Computed values

* α-cristobalite SiO2(101) with 4.9 single silanols per nm², band of the antisymmetric Ru-C stretch of C bonded to O and Ru (one mode per cell) at the reacting site after the step O-H* + RuCpEt(CO)2 → O-Ru(C5H5)(CO)2* + C2H6, 1.6 nm² cell: DFT (PBEsol) (remark: not checked against measurements; the product may have lower forms) infrared intensity (per cell, field normal to the surface) 0.4 km/mol
* β-Si$_{3}$N$_{4}$(0001) surface terminated with 6.0 NH$_{2}$ and 6.0 NH per nm², band of the antisymmetric N-H stretch of weakly hydrogen-bonded NH2 bonded to Si (one mode per cell) at the reacting site after the step Ru(chd)(CO)3 → Ru(chd)(CO)2* + CO (chd = 1,3-cyclohexadiene), cell area 1.5 nm²: DFT (PBEsol) (remark: not checked against measurements; the product may have lower forms) infrared intensity (per cell, field normal to the surface) 8.7 km/mol